First-principles data

With LDA, we obtain for wurtzite AlN with Ca on 12.5% of the cation sites and Ge on 12.5% of the cation sites (stress-free, one quasi-random Al36Ca6Ge6N48 cell) a static dielectric constant perpendicular to c at fixed strain of 9.21 and a low-frequency dielectric constant for E ∥ c, clamped cell of 10.35. Calculations on Al₀.₆₇Sc₀.₃₃N (wurtzite), Ca content 2.08% and Si content 2.08% of cation sites (unstressed, disorder represented by a single Al₃₀Sc₁₆SiCaN₄₈ quasirandom cell) with HSE06 yield a static dielectric constant perpendicular to c at fixed strain of 9.35 and a low-frequency dielectric constant for E ∥ c, clamped cell of 12.85.